## β-Si3N4 (P63/m), Al substituting for Si, 1 in 12
PBE results
remark: doubtful: it includes the strain energy of another functional's geometry
ΔE_sub: 1.12 eV

## pyrargyrite (Ag3SbS3) (R3c, #161), point defect Si_Sb, 1 in 4
PBE results
ΔE_sub: 0.33 eV

## CdI2-type HfSe2, point defect Nb_Hf, 1 in 9
PBE results
remark: doubtful: it includes the strain energy of another functional's geometry
ΔE_sub: 2.18 eV

## In2SeS, As substituting for Se in a sheet, 1 in 8
r2SCAN results
remark: doubtful: it includes the strain energy of another functional's geometry
ΔE_sub: 1.89 eV

## FePtNi6 (P4/mmm, #123), point defect Ir_Pt, 1 in 4
r2SCAN results
remark: doubtful: it includes the strain energy of another functional's geometry
ΔE_sub: 0.41 eV

## ordered Ga0.4In0.6As (Cm, #8), point defect Ge_In (site 3 of 3), 1 in 9
PET-OMAD-S (machine-learned potential) results
ΔE_sub: 0.50 eV

## NiAgCu2Al2 (P4mm, #99), point defect Li_Ni, 1 in 4
PBE results
ΔE_sub: 0.36 eV

## KAlF4 (I-4m2, #119), point defect Sr_K, 1 in 8
PBE results
ΔE_sub: 0.84 eV